DFT results

* Li2BF5 [I41/amd], neutral F vacancy (4-fold site), 32-atom cell, from the pure elements: r²SCAN-L (remark: doubtful: it includes the strain energy of another functional's geometry) formation energy 7.07 eV
* SrPb2Te3 [P-3m1], (11-20) surface, 11.5 Å film: PBEsol surface energy 0.49 J/m2